Computed values

compound, space group, case, functional, remark, relaxation volume ΔV_rel [Å3]
CMo2, Pbcn, "interstitial H (H_i) diffusion, at the highest saddle for diffusion along [001], H next to 3 Mo and 1 C", r2SCAN, "rough, from a coarse k-mesh", 3.3